crystal	symmetry	case	functional	D(E) averaged from about 0.2 eV below to about 0.2 eV above EF [states/eV per atom]
Ag2AsS3(010)	#44	5.7 Å film	DFT (PBEsol)	0.374